Computed values

ilmenite-type MgSnO₃; DFT (PBEsol); electron band mass 0.29 m0
Li2In2SiGe3O12 (P1); revTPSS; electron band mass 0.35 m0
willemite-II Si3N4 (I-43d), +3% uniaxial strain along [001]; GFN1-xTB (tight binding); electron band mass 0.75 m0 [experimental value: Si3N4 (amorphous): electron mass = 0.5 m_e (film, approximate value)]
monoclinic CaFeSi₂O₆ (C2/c, #15), (100) biaxial strain, ε = -1%; DFT (PBEsol) (remark: doubtful: the gap is so narrow that the bands may be inverted); electron band mass 4.67 m0
InGaS3 (R32), +1.6% biaxial strain in the (0001) plane; DFT (PBEsol) (remark: doubtful: the gap is so narrow that the bands may be inverted); electron band mass 0.06 m0
orthorhombic perovskite LaScO₃, (001) biaxial strain, ε = -2%; DFT (PBE); electron band mass 1.13 m0
orthorhombic Mo₃WS₈ (Pmm2, #25); PBE+D3(BJ) (remark: doubtful); electron band mass 0.67 m0
InAl4BN6 (P3m1); GLLB-SC; electron band mass 0.50 m0
thortveitite-type In2Ge2O7 (C2/m); DFT-LDA; electron band mass 0.23 m0
trigonal Ga₄Se₃S (P3m1, #156); rev-vdW-DF2; electron band mass 0.15 m0
rhombohedral Y₂ScGaN₄ (R3̄m, #166), -3% axial strain in the [11̄00] direction; mBJ (remark: doubtful); electron band mass 0.46 m0
monoclinic InCu₇O₄ (C2/m, #12), (001) biaxial strain, ε = +2.4%; DFT (PBE) (remark: doubtful); electron band mass 0.30 m0
W₃MoS₇Te, 2D form, in-plane strain: -1.2%, biaxial; DFT (PBE) (remark: doubtful); electron band mass 0.54 m0
beta-cristobalite SiO₂ (Fd3̄m, #227); DFT (PBEsol); electron band mass 0.58 m0 [experimental value: SiO2 (amorphous): electron mass = 0.5 m_e (film, tunnelling effective mass, thermally grown thin oxide, Fowler-Nordheim tunnelling)]
trigonal Zn₈S₅Se₃ (P3m1, #156), +2% axial strain in the [11̄00] direction; DFT (PBEsol); electron band mass 0.14 m0
Sr2PbTiO6 (I4/m); RPBE; electron band mass 0.40 m0